Calculated properties

Q: What does PBE+D3(BJ) give for SbBN2 (R3) (constrained to the AlBN2 lattice)?
A: The harmonic mean of the directional hole effective masses is 0.882 mₑ.

Q: What does r2SCAN give for Cs3Bi (Fm-3m) (constrained to the Cs3Sb lattice)?
A: The harmonic mean of the directional hole effective masses is 0.738 mₑ.

Task: estimate the GFN1-xTB (tight binding) result for AlB6N7 (Fmm2) (at 2 GPa).
Answer: harmonic mean of the directional hole effective masses 1.970 mₑ

Q: What does PBE give for LuGa2AlO6 (R3)?
A: The harmonic mean of the directional hole effective masses is 1.955 mₑ.

Task: estimate the r2SCAN result for Pb2ZrTiO6 (P4/mmm).
Answer: harmonic mean of the directional hole effective masses 0.472 mₑ

Q: What does revTPSS give for RbPbI2Br (Pmmm) (at 3 GPa)?
A: The harmonic mean of the directional hole effective masses is 0.315 mₑ.

Q: What does LDA give for B6N5P (Cm)?
A: The harmonic mean of the directional hole effective masses is 0.341 mₑ.

Q: What does PBEsol give for KBiTi2O6 (Amm2)?
A: The harmonic mean of the directional hole effective masses is 1.536 mₑ.

Task: estimate the PBEsol result for Cs4AsF (R-3m).
Answer: harmonic mean of the directional hole effective masses 1.349 mₑ

Q: What does r2SCAN give for Sr2ZrSnO6 (P4/mmm)?
A: The harmonic mean of the directional hole effective masses is 1.419 mₑ.

Task: estimate the r²SCAN+D3(BJ) result for Bi2Sb2S3Te3 (R3m) ((001) in-plane biaxial strain of +3%).
Answer: harmonic mean of the directional hole effective masses 0.216 mₑ

Task: estimate the r2SCAN result for CaZnO2 (P-6m2).
Answer: harmonic mean of the directional hole effective masses 1.147 mₑ

Q: What does PBE give for PbZnS2 (R3m)?
A: The harmonic mean of the directional hole effective masses is 0.812 mₑ.

Q: What does PBEsol give for CsRbF2 (P4/mmm) (remark: doubtful)?
A: The harmonic mean of the directional hole effective masses is 1.638 mₑ.

Q: What does BLYP give for BaHfSi3O9 (P-6c2)?
A: The harmonic mean of the directional hole effective masses is 2.857 mₑ.

Q: What does PBE+U give for Mg2CdZn3O6 (P3m1) (remark: doubtful)?
A: The harmonic mean of the directional hole effective masses is 1.333 mₑ.